Task: estimate the PET-MAD-S 1.6+D3(BJ) (machine-learned potential) result for KTaN2 in Fd-3m, cubic (remark: without LO-TO splitting).
Answer: ω_max(Γ) 1114 cm-1